DFT results

Task: estimate the HSE result for platinous sulfide (PtS) [P4_2/m] ((001) in-plane biaxial strain of +1.5%).
Answer: strain component in the direction normal to (001) -1.213 %

Task: estimate the r²SCAN result for As1 Ga1 In2 P2 [I-4m2] ((001) in-plane biaxial strain of +1.5%).
Answer: strain component in the direction normal to (001) -1.536 %

Q: What does r²SCAN give for AgHg2BSe4 [I-4] (-0.8% biaxial strain in the (001) plane)?
A: The strain component in the direction normal to (001) is 1.095 %.

Q: What does r²SCAN give for Nb4 Ta3 [I4/mmm] ((001) in-plane biaxial strain of -2.4%)?
A: The strain component in the direction normal to (001) is 2.842 %.

Task: estimate the r²SCAN result for Be1 Cd2 Mg1 Te4 [P-42m] ((001) in-plane biaxial strain of -0.8%).
Answer: strain component in the direction normal to (001) 0.990 %

Q: What does r²SCAN give for Z-phase TaCrN [P4/nmm] (+1.5% biaxial strain in the (001) plane)?
A: The strain component in the direction normal to (001) is -0.804 %.

Q: What does r²SCAN give for In1 V2 [I4/mmm] ((001) in-plane biaxial strain of -1%)?
A: The strain component in the direction normal to (001) is 0.878 %.

Task: estimate the r²SCAN result for Ga3PAs2 [I-4m2] (+1.2% biaxial strain in the (001) plane).
Answer: strain component in the direction normal to (001) -1.044 %

Task: estimate the GGA-PBEsol result for titanium orthosilicate (TiSiO4) [I-4] ((001) in-plane biaxial strain of +1%).
Answer: strain component in the direction normal to (001) -1.506 %

Task: estimate the r²SCAN result for tetragonal scheelite bismuth vanadium tetraoxide ((001) in-plane biaxial strain of +1%).
Answer: strain component in the direction normal to (001) -1.075 %

Q: What does r²SCAN give for primitive-mixed CuAu copper zinc tin sulphide ((001) in-plane biaxial strain of -2.4%)?
A: The strain component in the direction normal to (001) is 2.953 %.

Task: estimate the r²SCAN result for YZr2N3 [I4/mmm] (+0.5% biaxial strain in the (001) plane).
Answer: strain component in the direction normal to (001) -0.223 %

Q: What does r²SCAN give for Mg2 Ni1 Sc2 [I4/mmm] ((001) in-plane biaxial strain of -1%)?
A: The strain component in the direction normal to (001) is 1.899 %.

Task: estimate the r²SCAN result for dicobalt boride (Co2B) [I4/mcm] ((001) in-plane biaxial strain of +0.8%).
Answer: strain component in the direction normal to (001) -0.788 %

Task: estimate the r²SCAN result for Hf3 Sn2 Zr1 [P-4m2] ((001) in-plane biaxial strain of -1.5%).
Answer: strain component in the direction normal to (001) 1.191 %

Task: estimate the r²SCAN result for As2 In4 P1 Sb1 [I-4] ((001) in-plane biaxial strain of +2%).
Answer: strain component in the direction normal to (001) -2.184 %